crystal, symmetry, system, method, mean distance to the nearest neighbour [Å], shortest distance from Co to its first shell of neighbours [Å], longest distance from Co to its first shell of neighbours [Å]
FeCo3Pt, P21/m, "+1.5% biaxial strain in the (001) plane, other dimensions held", DFT-PBEsol, 2.455, 2.426, 2.810